First-principles data

Within DFT-r2SCAN, an In atom (bonded to 6 O; 2.76 Å from the defect) at two interstitial H from a split H2 (charge 0; as one H on metal and a hydroxyl; the metals nearest to either H are In at 1.7 Å, Ga at 2.5 Å, In at 2.7 Å, In at 2.8 Å and In at 3.0 Å) in amorphous In-Ga oxide (In:Ga = 2:1) (remark: not checked against measurements; a learned potential made the glass; with the core hole its sign may differ) is found to have an initial-state chemical shift of the In 1s binding energy from its mean in the defect-free film of 0.00 eV and an initial-state ΔBE(In 1s) vs. the same atom without the defect of 0.07 eV.

CH2CCH(ads) → CH2C(ads) + CH(ads) on Mo/Si-terminated t-MoSi2(110) was studied in harmonic transition-state theory on optB88-vdW//rev-vdW-DF2 (remark: the same calculation in rev-vdW-DF2 missed its lab check on barriers), where its log₁₀ of the forward rate constant k_f (s⁻¹) at 200 °C equals 0.5, its log₁₀ of the forward rate constant k_f (s⁻¹) at 300 °C equals 3.0, its log₁₀ of the forward rate constant k_f (s⁻¹) at 400 °C equals 4.7 and its log10(k_rev/s⁻¹) at 300 °C, per site at unit coverages equals -5.3.

an intermediate of the gas-phase ligand exchange Pt(acac)2 + SiCl4 → Pt(acac)Cl + SiCl3OC(CH3)(CHC(CH3)(O)) (singlet, with both the old and the new bonds; acac: acetylacetonate) was studied in r2SCAN-D4//ωB97X-D3(BJ) (remark: not checked against measurements), where its enthalpy relative to the separated reactants at 298 K equals 47.3 kJ/mol.

The Si_{Ga}–Be_{Ga} complex in monoclinic gallium sesquioxide (charge +1, spin 1/2, on the Ga site with 4 O at a mean 1.84 Å and the Ga site with 4 O at a mean 1.84 Å, about Cs symmetry, nucleus: Ga with 4 O at 1.83 to 1.89 Å, 4.37 Å from the atom with the most spin) was studied in PBEsol on HSE06 geometries, where its ⁶⁹Ga quadrupolar coupling constant C_Q equals 18.8 MHz and its Voronoi atomic spin population ρ equals -0.001 electrons.

a short-circuited W(110)/HfO2(001)/W(110) capacitor with a polar Pca2_1 film (8 cation planes thick, bcc W strained to fit the film, abrupt single-domain model, polarization counted from cubic fluorite, with 1/2 N added for each outermost cation at its top interface, polarized toward the top interface) was studied in PBEsol with a finer k-mesh on r2SCAN+rVV10 geometries (remark: not checked against measurements; includes any change in the interface's reconstruction), where its energy relative to the stoichiometric interface (N2 reference at 0 K, uncorrected) equals -2.05 eV per N added.

Within DFT-HSE06, the Hf_{Si}–Hf_{Si} complex in β-trisilicon tetranitride in P63/m (charge -1, spin 1/2, about C1 symmetry, nucleus: Si with 4 N at 1.68 to 1.74 Å, 3.24 Å from the atom with the most spin) is found to have a Voronoi atomic spin population ρ of 0.001 electrons, a s-orbital spin population in the atom's PAW sphere of 0.001 electrons and a N_p↑ − N_p↓ in the atom's PAW sphere of 0.001 electrons.

Cleavage fracture on a (111) plane decorated with Ag_Rh substitutional defects in elemental rhodium in Fm-3m (Ag coverage 4.0 atoms nm⁻² or 1 per 4 primitive 1×1 cells, no net cell charge, cleavage through a 2.19 Å interlayer gap) was studied in RPBE on rescaled r2SCAN geometries (remark: not checked against measurements; may be of another magnetic state), where its ideal work of separation to form two relaxed surfaces equals 3.03 J/m².

Within binary-encounter-Bethe (BEB) theory on G0W0 levels//ωB97X-D3(BJ), gaseous SeH(OMe) (name: hydrido(methoxo)selenium) (remark: not checked against measurements) is found to have a Maxwellian electron-impact ionization rate coefficient at T_e = 2 eV of 3.2e-16 m³/s, a Maxwellian electron-impact ionization rate coefficient at T_e = 3 eV of 2.3e-15 m³/s, a Maxwellian electron-impact ionization rate coefficient at T_e = 5 eV of 1.4e-14 m³/s and a Maxwellian electron-impact ionization rate coefficient at T_e = 10 eV of 6.8e-14 m³/s.